First-principles data

crystal & case & functional & remark & E$_{seg}$^FS (substitutional site in bulk W → most stable site on either fracture surface, negative = bound) [eV] \\
\hline
P at the Σ5 (210)[001] symmetric tilt grain boundary in bcc W & one solute atom per 0.90 nm² & r2SCAN meta-GGA & not checked against measurements; may depend strongly on the coverage & -5.17 \\